First-principles data

In2Hf4N3 (R3m) by DFT (r2SCAN) -> magnetic moment per atom 0.00 Bohr magnetons per atom
LaN (R3m) by DFT (r2SCAN) -> magnetic moment per atom 0.00 Bohr magnetons per atom
P3RbSi3 (Cmc21) by r2SCAN+rVV10 -> magnetic moment per atom 0.00 Bohr magnetons per atom
InP3Sr3 (Pnma) by DFT (r2SCAN) -> magnetic moment per atom 0.00 Bohr magnetons per atom
Ba2LaNbO6 (R-3) by DFT (r2SCAN) -> magnetic moment per atom 0.00 Bohr magnetons per atom
NdSiTc (Pnma) by DFT (r2SCAN) (remark: 4f moments left out) -> magnetic moment per atom 0.00 Bohr magnetons per atom
NaLu3C (P-3m1) by r2SCAN+rVV10 -> magnetic moment per atom 0.00 Bohr magnetons per atom
TeOBr2 (P21/m) by r2SCAN+D4 -> magnetic moment per atom 0.00 Bohr magnetons per atom
LaInI (R-3m) by r2SCAN+rVV10 -> magnetic moment per atom 0.00 Bohr magnetons per atom
Br6Na3Sc (R3) by r2SCAN+rVV10 -> magnetic moment per atom 0.00 Bohr magnetons per atom
Cl3Rb5Te (P4/nmm) by r2SCAN+rVV10 -> magnetic moment per atom 0.00 Bohr magnetons per atom
Au3BaPbSc4 (P4/nmm) by DFT (r2SCAN) -> magnetic moment per atom 0.00 Bohr magnetons per atom